## W4Co2C (Fd-3m)
r2SCAN results
width of the hyperbolic range of photon energy: 0.00 eV
chroma C*: 2
lightness L*: 78.9
redness a*: 0.00
yellowness b*: 2
least plasma energy over polarisations: 2.86 eV